| formula | space group | system | functional | result |
|---|---|---|---|---|
| Cs5H4 | P-3m1 | - | r²SCAN+rVV10 | density 3.31 g/cm³; energy above competing phases 43 meV/atom; cohesive energy 1.69 eV/atom; states at Fermi level 0.15 per eV per atom |
| TiMoTc | Cmmm | - | r2SCAN | density 8.87 g/cm³; energy above competing phases 54 meV/atom; cohesive energy 5.88 eV/atom; states at Fermi level 0.65 per eV per atom |
| Ag2HgGeSe2S2 | P21 | no spin | r2SCAN | density 5.95 g/cm³; cohesive energy 2.89 eV/atom |
| WTeS | Pnnm | - | r²SCAN+rVV10 | density 8.72 g/cm³; energy above competing phases 30 meV/atom; cohesive energy 5.14 eV/atom |
| La2IrTe | R-3m | - | r²SCAN+rVV10 | density 8.30 g/cm³; energy above competing phases 21 meV/atom; cohesive energy 5.93 eV/atom; states at Fermi level 0.62 per eV per atom |
| Mo2N3 | P6322 | - | r2SCAN | density 7.08 g/cm³; cohesive energy 5.57 eV/atom; states at Fermi level 0.12 per eV per atom |
| FeGeO3 | P1 | - | r²SCAN+U | density 5.77 g/cm³; energy above competing phases 20 meV/atom |
| CoGa5O9 | C2/m | - | r2SCAN | density 5.96 g/cm³; energy above competing phases 22 meV/atom; cohesive energy 4.90 eV/atom |
| CrO(PO4) | P4/n | - | r2SCAN | density 3.25 g/cm³; energy above competing phases 31 meV/atom; cohesive energy 5.08 eV/atom |
| Mg2Nb2C | P-3m1 | - | r2SCAN | density 4.75 g/cm³; cohesive energy 5.07 eV/atom; states at Fermi level 0.356 per eV per atom |
| Al3O3(PO4) | P21/c | - | r2SCAN | density 3.45 g/cm³; energy above competing phases 158 meV/atom; cohesive energy 6.00 eV/atom |
| MgInSnAs3 | Imm2 | - | r²SCAN+rVV10 | density 4.83 g/cm³; energy above competing phases 43 meV/atom; cohesive energy 3.20 eV/atom |